[r²SCAN] Hf3 Nb1 Os4 in I4/mmm: E_form = -0.61 eV per atom
[r²SCAN] Ba1 Cu1 Ga3 N4 in Cm: E_form = -0.39 eV per atom
[PBE] Cs1 F6 I1 in R-3: E_form = -1.96 eV per atom
[r²SCAN] Lu1 Mg1 Tl1 in P-62m: E_form = -0.34 eV per atom
[r²SCAN] Al3 Fe1 Pd1 Rh3 in R-3m: E_form = -0.86 eV per atom
[r2SCAN+U] F12 Fe2 Li3 Ni1 in I41md: E_form = -2.65 eV per atom
[r²SCAN] As2 Cd2 Cs3 F13 in C2/m: E_form = -2.58 eV per atom
[PBEsol] AuCdSn in F-43m: E_form = -0.20 eV per atom